Calculated properties

In₂PAs in P3m1, trigonal
functional: GGA-PBE
volume: 28.0 Å³ per atom

ScInN₂ in R3̄m, rhombohedral
functional: DFT-LDA
volume: 11.5 Å³ per atom